Computed values

* diamond cubic Si [Fd-3m], N on Si's site next to interstitial N, charge 0, C2 symmetry, atom: the other of the defect's two N, with 3 Si as neighbours: r2SCAN on-site force constant (stiffest axis, with all other atoms held) 26.7 eV/Å², on-site force constant (middle axis, with all other atoms held) 21.5 eV/Å², on-site force constant (softest axis, with all other atoms held) 4.96 eV/Å²
* 4H-carborundum, N at an interstitial site next to a native C interstitial, 4H polytype, charge +1, Cs symmetry, atom: the defect's N, with 1 C and 3 Si as neighbours: r2SCAN on-site force constant (stiffest axis, with all other atoms held) 42.2 eV/Å², on-site force constant (middle axis, with all other atoms held) 27.2 eV/Å², on-site force constant (softest axis, with all other atoms held) 21.7 eV/Å²
* monoclinic hafnium(IV) oxide, N at an interstitial site next to Sn replacing Hf, charge +3, C1 symmetry, atom: the defect's N, with 3 O, 1 Sn and 2 Hf as neighbours: r2SCAN (remark: the structure may be metastable in r2SCAN) on-site force constant (stiffest axis, with all other atoms held) 43.7 eV/Å², on-site force constant (middle axis, with all other atoms held) 27.6 eV/Å², on-site force constant (softest axis, with all other atoms held) 23.2 eV/Å²